Computed values

| Formula | Space group | Case | Theory | Remark | E_surf [J m-2] |
|---|---|---|---|---|---|
| LaCuNiGe2 | P4/nmm | (100) surface, 8.4 Å film | LDA | doubtful: it includes the strain energy of another functional's geometry | 1.53 |
| TiV2Cr | P4/mmm | (110) surface, 4.1 Å film | r²SCAN+rVV10 | - | 2.65 |
| tetragonal intermetallic Zr2PdGa (110) | P4/mmm | 10.7 Å film | WC | doubtful: it includes the strain energy of another functional's geometry | 1.70 |
| triclinic Ca2MnN3 (calcium manganese nitride) | P-1 | (001) surface plane, 17.3 Å film | r2SCAN | doubtful | 1.10 |
| monoclinic intermetallic Ag7In3 (110) | C2/m | 8.1 Å film | r2SCAN | - | 0.86 |
| Pt5NiCu4 | P4/mmm | (110) surface, 3.8 Å film | PBEsol | - | 2.27 |
| tetragonal intermetallic Ca4ZrPd5 (101) | P4/mmm | 10.1 Å film | r²SCAN+D3(BJ)-ATM | - | 1.49 |
| rhombohedral Pb2CdSnSe4 (lead cadmium tin selenide) | R3m | (11-20) surface plane, 6.3 Å film | LDA | doubtful: it includes the strain energy of another functional's geometry | 0.53 |
| TiTaNbRu3 | P4mm | (110) surface, 6.5 Å film | r2SCAN | - | 2.53 |
| tetragonal CsAuBr3 perovskite | I4/mmm | (100) surface, 3.8 Å film | PBEsol | - | 0.15 |
| orthorhombic Br3ClMgRb2 (100) | Immm | 12.5 Å film | HSE06 | - | 0.17 |
| BaPdO3 | C2/m | (100) surface, 19.5 Å film | r²SCAN+rVV10 | - | 0.68 |
| MgAg3Zn3 | P63/m | (0001) surface, 9.0 Å film | PET-MAD-S 1.6 (machine-learned potential) | - | 0.92 |
| tetragonal intermetallic CaLa4Y (101) | P4/mmm | 10.7 Å film | PBEsol | - | 0.88 |
| monoclinic Pb4STe3 (100) | C2/m | 21.8 Å film | PBEsol | - | 0.48 |
| tetragonal intermetallic Ru2CoNiAl4 (100) | I4/mmm | 10.4 Å film | TM | doubtful: it includes the strain energy of another functional's geometry | 2.57 |
| monoclinic Hf2NiGe2 (hafnium nickel germanide) | C2/m | (010) surface plane, 5.9 Å film | HSE06 | doubtful: it includes the strain energy of another functional's geometry | 2.26 |
| orthorhombic PuNiC2 (plutonium nickel carbide) | Amm2 | (010) surface plane, 4.5 Å film | PBEsol+SOC | - | 2.22 |
| monoclinic Cd4HgS4Se (010) | Cm | 4.2 Å film | r2SCAN | - | 0.33 |
| tetragonal intermetallic Nb3MoRu2 (110) | P4/mmm | 9.0 Å film | r2SCAN | - | 2.43 |
| Heusler AlNi2V (110) | - | 10.1 Å film | HSE06 | doubtful: it includes the strain energy of another functional's geometry | 2.16 |
| tetragonal intermetallic TaCo3 (100) | I4/mmm | 5.4 Å film | PBEsol | - | 3.24 |
| Sc4GaC2Bi | P-6m2 | (11-20) surface, 6.7 Å film | r2SCAN | - | 1.31 |
| monoclinic K2Sn3Te5 (potassium tin telluride) | C2/m | (100) surface plane, 20.4 Å film | LDA | doubtful: it includes the strain energy of another functional's geometry | 0.22 |
| orthorhombic Cs3FH2 (001) | Immm | 13.0 Å film | HSE06 | - | 0.20 |
| MnSb2 | Pa-3 | (111) surface, 11.2 Å film | PBEsol | - | 0.81 |
| tetragonal intermetallic FePt3 (100) | I4/mmm | 3.9 Å film | MEAM (force field) | - | 2.53 |
| CoAgCu | C2/m | (001) surface, 13.5 Å film | EAM (force field) | - | 1.12 |
| orthorhombic As2B2GaSb (100) | Imm2 | 5.3 Å film | r²SCAN+SOC | doubtful: it includes the strain energy of another functional's geometry | 0.81 |
| tetragonal Nb2WCrC2 (niobium tungsten chromium carbide) | P4mm | (110) surface plane, 8.9 Å film | HSE06 | doubtful: it includes the strain energy of another functional's geometry | 2.41 |
| LiSnS2 | R-3m | (10-10) surface, 5.4 Å film | r2SCAN | - | 0.39 |
| tetragonal ZrTiGe (zirconium titanium germanide) | I4/mmm | (001) surface plane, 7.4 Å film | optB88-vdW | doubtful: it includes the strain energy of another functional's geometry | 1.85 |